La2CdB10O19 in C2, no. 5 / r2SCAN / average La Bader charge 2.29 e / average Cd Bader charge 1.45 e / average B Bader charge 2.43 e / average O Bader charge -1.60 e
Ag3BO3 in P63/mmc, no. 194 / r2SCAN+rVV10 / average Ag Bader charge 0.61 e / average B Bader charge 2.40 e / average O Bader charge -1.41 e